DFT results

MACE-MPA-0 (machine-learned potential) gives MnFeCo6Pt2Ni6 in I-42m a shear modulus (Hill average) of 102.1 GPa, a Young's modulus (Hill average) of 260.9 GPa, a highest zone-centre vibration of the computed cell of 253.0 cm⁻¹ and an energy of mixing from FeCo3PtNi3 and MnCo3PtNi3 in the P-4m2 structure of -3.145 meV/atom. DFT (PBE) predicts that InAl2N3 in Cmc21 has a computed smallest direct gap of 2.174 eV.